Computed values

1. Ca2 Ni1 O6 Te1 (space group P2₁/c, no. 14): r²SCAN+U G-modulus 74 GPa, modulus of elasticity in tension 190 GPa
2. half-Heusler MnNiSb (space group F-43m): r²SCAN G-modulus 57 GPa, modulus of elasticity in tension 145 GPa
3. N2 Pb2 Ti1 Zr3 (space group P3m1, no. 156): r²SCAN G-modulus 70 GPa, modulus of elasticity in tension 178 GPa
4. F6 Fe1 Li1 Rb2 (space group Fm3̄m, no. 225): r²SCAN+U G-modulus 23 GPa, modulus of elasticity in tension 59 GPa
5. Li1 Mg1 N1 (space group Pnma, no. 62): r²SCAN+rVV10 G-modulus 87 GPa, modulus of elasticity in tension 205 GPa
6. NaAlS2 (space group I-42d): r²SCAN+rVV10 G-modulus 11 GPa, modulus of elasticity in tension 29 GPa
7. Au1 Na3 O2 (space group P4₂/mnm, no. 136): r²SCAN G-modulus 17 GPa, modulus of elasticity in tension 46 GPa
8. Hf1 S3 Tl2 (space group P2₁/m, no. 11): r²SCAN G-modulus 15 GPa, modulus of elasticity in tension 39 GPa
9. Fe2 Ni1 (space group Cmcm, no. 63): r²SCAN G-modulus 67 GPa, modulus of elasticity in tension 179 GPa
10. B1 C1 Tb2 (space group C2/m, no. 12): r²SCAN G-modulus 40 GPa, modulus of elasticity in tension 98 GPa
11. C6 Nb1 Ti5 (space group C2/m, no. 12): r²SCAN G-modulus 204 GPa, modulus of elasticity in tension 490 GPa
12. H6 Os1 Sr2 (space group Fm3̄m, no. 225): r²SCAN G-modulus 34 GPa, modulus of elasticity in tension 85 GPa